First-principles data

compound	space group	theory	result
C$_{7}$H$_{9}$N	Fdd2, no. 43	r²SCAN+rVV10	V$_{zz}$ at the N nucleus -9.23 ×10²¹ V/m²; electric field gradient asymmetry η at the nitrogen nucleus 0.19; magnitude of the N quadrupole coupling constant 4.56 MHz; highest zero-field quadrupole resonance frequency of the N nuclei 3.64 MHz
SrMnAl$_{4}$	Pmma, no. 51	r²SCAN	elastic tensor component C$_{44}$ 49.8 GPa; elastic tensor component C$_{55}$ 36.9 GPa; elastic tensor component C$_{66}$ 71.2 GPa
Ag$_{3}$VF$_{8}$	C222, no. 21	r²SCAN shifted to the HSE06 gap	static index of refraction (electronic only) 3.32; ε$_{inf}$ 11.0; refractive index n (λ = 589 nm) 1.49; optical birefringence (λ → ∞) 2.741; birefringence Δn at 589 nm 0.546; absorption threshold for vertical transitions at α = 1 μm⁻¹ 0.39 eV
BaCa$_{5}$As$_{4}$	C2/m, no. 12	HSE06	calculated direct gap E$_{g}$^dir 1.36 eV; bandgap calculated with spin–orbit coupling (SOC) 1.29 eV